With HSE03, we obtain for ordered Sn0.0625Si0.9375 (#156) a N(E) within ~0.4 eV of E_F of 0.049 states/eV per atom.

With PBEsol, we obtain for Au substituting for Pt (Au(Pt)) (next to 3 Pt and 9 Rh) in Rh7Pt5 (#12) (doped with 10% gold) a N(E) within ~0.4 eV of E_F of 1.541 states/eV per atom.

Calculations on Pd substituting for Ag (Pd(Ag)) (13-fold site) in Ca2ScAg3 (#123) (doped with 8.33% palladium) with HSE06 yield a N(E) within ~0.4 eV of E_F of 0.584 states/eV per atom.

Calculations on AlB2-type MgB2 (#191) with AM05 yield a N(E) within ~0.4 eV of E_F of 0.230 states/eV per atom.

With PBEsol, we obtain for a neutral vacancy on the Fe sublattice (V(Fe)) in Fe3CuSb12 (#148) (supercell of 32 atoms) a N(E) within ~0.4 eV of E_F of 0.581 states/eV per atom and a largest single-site spin moment (m_max) of 0.000 Bohr magnetons.

With r2SCAN, we obtain for Ba4Sn2Bi5 (#2) a N(E) within ~0.4 eV of E_F of 0.466 states/eV per atom.

Calculations on Ni substituting for Al (Ni(Al)) (next to 9 Al and 5 Ru) in Ru2Al3 (#139) (substituted fraction x = 1/27) with r2SCAN yield a N(E) within ~0.4 eV of E_F of 0.404 states/eV per atom.

With PBEsol, we obtain for Cu3Sn (#139) a N(E) within ~0.4 eV of E_F of 0.293 states/eV per atom.

Calculations on Ta5W3 (P4/mmm) with HSEsol yield a N(E) within ~0.4 eV of E_F of 0.761 states/eV per atom.

With r2SCAN, we obtain for Zr6Fe3Al8Ni (#2) (long dopant–dopant distance) (remark: not the ground state) a N(E) within ~0.4 eV of E_F of 0.716 states/eV per atom and a spin polarization near E_F of 2.66 %.

With LDA, we obtain for Se substituting for As (next to 2 Cu and 2 Ge) in CuGe2As3 (Cm) (1 in 15) a N(E) within ~0.4 eV of E_F of 0.181 states/eV per atom.

Calculations on Ti substituting for Nb (Ti(Nb)) in CrSi2-type NbGe2 (substituted fraction x = 1/9) with PBEsol yield a N(E) within ~0.4 eV of E_F of 0.352 states/eV per atom.